Computed values

Formula	Symmetry	Theory	Plasma frequency [eV]	Rms Fermi velocity [×10⁵ m/s]	Resistivity times mean free path [×10⁻¹⁶ Ω m²]	Lowest plasma frequency [eV]	Highest plasma frequency [eV]	Resistivity times mean free path along best axis [×10⁻¹⁶ Ω m²]
tetragonal ZnPt2Fe	I4/mmm, No. 139	r²SCAN	5.69	9.26	16.5	5.16	6.62	12.4
monoclinic Pd3NiTiHf2As4	Pm, No. 6	r²SCAN	0.78	2.29	196	0.54	1.01	114
trigonal Mo2TaTe2Se4	P3m1, No. 156	r2SCAN+rVV10	1.29	3.37	110	0.03	1.58	73.7
orthorhombic MoTaTi2	Immm, No. 71	r²SCAN	4.74	3.64	8.59	3.65	5.68	5.63
trigonal In2SrBaGe2	P-3m1, No. 164	r²SCAN	3.36	5.84	26.1	3.32	3.38	25.8
monoclinic Ti5P2	C2/c, No. 15	r²SCAN	2.04	1.84	23.3	1.97	2.08	22.2
CuAu	Pmma	r²SCAN	8.38	11.5	8.35	7.88	8.78	8.08
trigonal Ga4V8CN3	P-3m1, No. 164	r²SCAN	2.86	2.32	15.6	1.06	3.42	11.2
UPtAl	P-62m	r²SCAN	1.59	1.86	39.8	1.35	1.98	24.3
monoclinic Ir3Os3Cr2	Pm, No. 6	r²SCAN	3.70	3.52	14.3	3.47	3.97	12.3
NiZnGe	P4/nmm	r²SCAN	6.09	6.33	8.79	6.03	6.12	8.39
W2Cr3Si	R-3m	r²SCAN	3.41	2.67	12.4	3.05	3.57	11.7
monoclinic Co3Ho2Ge5	C2/c, No. 15	r²SCAN	2.37	2.87	29.1	2.20	2.54	26.1
LaAgSn	Pnma	r²SCAN	1.57	3.09	66.9	1.26	1.72	56.6
tetragonal Zn3Au4AgBa2	P-4m2, No. 115	r²SCAN	4.70	7.19	16.9	3.90	5.05	15.0
monoclinic Zn2Cu4Hf3	C2/m, No. 12	r²SCAN	4.64	4.38	10.9	3.83	5.83	7.53
tetragonal Os2LuSi2	I4/mmm, No. 139	r²SCAN	4.76	5.22	11.8	4.49	5.26	9.60
tetragonal Pd3MgSr2Ge4	P-4m2, No. 115	r²SCAN	4.79	6.12	13.8	3.43	5.34	11.1
tetragonal RhNi4La2Ge3	P-4m2, No. 115	r²SCAN	3.68	3.28	12.5	2.12	4.25	9.53
orthorhombic Sn4Ca3	Immm, No. 71	r²SCAN	3.46	6.06	25.6	3.03	3.97	19.4
tetragonal In2AgPt2Mg5	P4/mbm, No. 127	r²SCAN	5.09	7.40	15.2	4.33	6.34	11.0
rhombohedral AgCuRh2Sc4	R-3m, No. 166	r²SCAN	5.31	5.54	10.1	5.29	5.32	10.0
tetragonal La4SbTe3	I4/mmm, No. 139	r2SCAN+rVV10	4.30	6.58	18.0	3.97	4.45	16.8
CrPt2Zn	I4/mmm	r²SCAN	3.58	3.58	18.2	2.93	3.86	16.1